DFT results

| Compound | Space group | System | Theory | Remark | Result |
|---|---|---|---|---|---|
| Nb2Re2S7Te | Pm | - | HSE06+D3 | - | shortest distance from Re to its first shell of neighbours 2.373 Å; longest distance from Re to its first shell of neighbours 2.662 Å |
| Rb$_{3}$ReO$_{4}$ | Imm2, no. 44 | uniaxially strained by +2.4% along [001] | GGA-PBEsol | doubtful | shortest distance from Re to its first shell of neighbours 1.797 Å; longest distance from Re to its first shell of neighbours 1.819 Å |
| C$_{6}$H$_{8}$N$_{3}$O$_{5}$Re | P$\bar{1}$, no. 2 | at a pressure of 6 GPa | r2SCAN+D3(BJ) | doubtful: two programs disagree under rVV10 | shortest distance from Re to its first shell of neighbours 1.712 Å |